{"compound": "clean RuAl(110) surface after uptake of 16.0 O atoms/nm²", "system": "removal of one surface atom as RuO4(g), surface unit cell of 1.00 nm²", "method": "r2SCAN+rVV10", "remark": "not checked against measurements; a rebuilt layer, which a real surface needn't reach; an upper bound; r2SCAN+rVV10's magnetism here may be an artefact", "energy required for removal at the least strongly held site found, any ligands being taken from the surface [eV]": 19.26}
{"compound": "zinc-blende GeSi", "space_group": "F-43m", "system": "Zr_Ge defect, ordered cell, q = 0, Zr relaxed off-site", "method": "r2SCAN meta-GGA", "Zr self-force constant along the softest principal axis [eV/Å²]": 5.7, "on-site force constant of Zr along the intermediate principal axis [eV/Å²]": 16.1, "on-site force constant of Zr along the stiffest direction [eV/Å²]": 16.1}
{"compound": "the gas-phase dissociation Co(CO)2(NO)(OH2) → Co(CO)2(OH2) + NO", "method": "B2GP-PLYP-D3(BJ)//ωB97X-D3(BJ)", "remark": "not checked against measurements; spin-contaminated", "bond dissociation energy at 0 K [eV]": 2.06}
{"compound": "amorphous phase of In-Ga-Zn-O with 4:1:1 cation stoichiometry", "system": "In atom (bonded to 6 O; 3.53 Å from the defect) at an O vacancy (charge 0; the missing O was bonded to 1 In and 2 Ga; nearest metals Ga at 1.4 Å, In at 1.9 Å, Ga at 2.0 Å, In at 3.5 Å and In at 3.6 Å)", "method": "HSE06 on r2SCAN geometries", "remark": "such values missed their lab check, which had only other elements; a learned potential made the glass", "quadrupole coupling constant C_Q of ¹¹⁵In [MHz]": -99}
{"compound": "indium phosphide", "system": "Sb_In defect, 1 × 10²⁰ cm⁻³ defects in the +1 charge state, 1 unpaired electron each, excluding scattering by free carriers", "method": "PBEsol (partly with r2SCAN force constants) + T-matrix and Boltzmann transport", "remark": "the same calculation in r2SCAN missed its lab check on dopants that give free carriers; the defect's scattering is probably a little low; leaves out scattering by the defect's spin or reorientation; from a small supercell, whose images affect the defect strongly", "relative decrease in lattice thermal conductivity κL at 300 K [%]": 60, "additional thermal resistivity at 300 K [m K/kW]": 30}
{"compound": "Zr4Al3", "space_group": "P6/mmm", "system": "V_Al defect", "method": "r2SCAN meta-GGA", "remark": "not checked against measurements; a lower path may exist", "saddle-point volume minus initial-state volume for a jump along c [Å³]": 18.4, "effective attempt frequency from the Vineyard formula, c direction [THz]": 930, "magnitude of the imaginary frequency at the saddle point along c [THz]": 5.2}
{"compound": "gas-phase dissociative ionization e⁻ + AlH(iPr) → AlH + iPr⁺ + 2 e⁻", "method": "ωB97M-V//ωB97X-D3(BJ)", "remark": "not checked against measurements", "minimum energy thermochemically required for the reaction at 0 K [eV]": 8.62}
{"compound": "amorphous SiO2 film surface with an areal OH density of 4.1/nm²", "system": "reaction O-H* + Ru(EtCp)2 → O-Ru(EtCp)* + EtCpH (Ru(EtCp)2 = bis(ethylcyclopentadienyl)ruthenium) at a full inhibitor layer of butyltrihydroxysilane (bound by Si(nBu)(OH)3 + H* → SiC4H11O2* + H2O; 2.8 per nm²), less one molecule per cell,, 1.45 nm² surface unit cell", "method": "ωB97M-V//r2SCAN+rVV10", "remark": "not checked against measurements; an unconfirmed saddle; one patch of a glass that a learned potential made; the slab has a lower form", "ΔE‡ relative to the separated reactants [eV]": 1.25, "activation energy from the adsorbed state [eV]": 2.39}
{"compound": "anatase (titanium dioxide)", "system": "K_i defect", "method": "DD-RSH-CAM", "nearest-neighbour K–O distance, charge state +1 [Å]": 2.27, "nearest-neighbour K–O distance, charge state 0 [Å]": 2.28}
{"compound": "4H-SiC", "space_group": "P63mc", "system": "vacancy of C, 4H polytype, charge +1, spin 1/2, on the quasi-cubic site of C, about Cs symmetry, nucleus: Si with 3 C at 1.85 to 1.90 Å, with the most spin", "method": "r2SCAN on HSE06 geometries", "remark": "the isotropic part lacks core polarization", "isotropic hyperfine interaction with the ²⁹Si nucleus [MHz]": -177, "²⁹Si anisotropic hyperfine parameter b (with A∥ = a + 2b) [MHz]": -21.6}
{"compound": "single Ir adatom on the adsorbate-free W-terminated WC(0001) face", "method": "r2SCAN+rVV10", "remark": "this method missed its lab check on barriers; the search for paths was incomplete; a saddle lies slightly off the traced path", "lowest-barrier direction's hop activation energy [eV]": 0.805}
{"compound": "amorphous InGaZnO4", "system": "Zn atom (bonded to 4 O at 1.99 to 2.03 Å), defect-free, quenched sample 7", "method": "HSE06 on r2SCAN geometries", "remark": "such values missed their lab check; a learned potential made the glass", "QCC C_Q for Zn-67 [MHz]": -13.9}
{"compound": "amorphous Al2O3 film surface with an areal OH density of 7.2/nm²", "system": "reaction [CHO2]* + Mo(CO)6 → [CHO2]Mo(CO)5* + CO at a full inhibitor layer of HCOOH (bound by HCOOH + OH* → CHO2* + H2O; 4.5 per nm²), less one molecule per cell,, 1.11 nm² surface unit cell", "method": "ωB97M-V//r2SCAN+rVV10", "remark": "not checked against measurements; one patch of a glass that a learned potential made; the slab has a lower form", "final-state energy with products adsorbed, relative to reactants at infinite separation [eV]": 0.00, "reaction energy including product desorption, relative to the separated reactants [eV]": 0.02}
{"compound": "interstitial H in non-crystalline In-Zn oxide of metal ratio In:Zn = 5:1", "system": "structure 1, 174 atoms per cell, EF = EC, μ = ½E(H2)", "method": "HSE06 (relaxed in HSE06)", "remark": "a learned potential made the glass; the activation energy is too high, to judge by measurements", "E_f + Em (lowest formation energy, long-range migration barrier), q = +1 [eV]": -0.34}
{"compound": "gaseous RhCl", "method": "PBE0-D3(BJ)", "remark": "spin-orbit coupling is treated only roughly", "energy of the broken-symmetry singlet relative to the triplet [kJ mol⁻¹]": 27.8}
{"compound": "amorphous In-Ga-Zn oxide (In:Ga:Zn = 1:2:1)", "system": "O atom (bonded to 3 Ga; 3.13 Å from the defect) at an O vacancy (charge 0; the missing O was bonded to 2 Ga and 1 Zn; nearest metals Zn at 1.6 Å, Ga at 1.6 Å, Ga at 1.6 Å, Ga at 3.1 Å and Ga at 3.3 Å)", "method": "HSE06 on r2SCAN geometries", "remark": "such values missed their lab check; a learned potential made the glass", "¹⁷O NMR quadrupolar coupling parameter C_Q [MHz]": 4.84}